Calculated properties

Crystal & Symmetry & Case & Method & Result \\
\hline
AlAsSSe$_3$ & P1 & on the lattice of AlPSSe3 & HSE06 & calculated bandgap 1.8 eV \\
NiNb$_2$O$_6$ (nickel niobate) & P4$_2$/mnm & - & PBEsol & net spin moment 0.2 Bohr magnetons per atom \\
HgGaSe$_2$ & I4/mcm & at 6 GPa & r²SCAN & a-axis length 7.482 Å; ρ$_{calc}$ 8.240 g/cm³; avg. NN distance r$_{NN}$ 2.577 Å; longest Hg bond length in the first coordination shell 3.163 Å; relative volume change -12.86 % \\
MnPt$_7$ & R-3m & - & r²SCAN & formation energy -0.3 eV per atom \\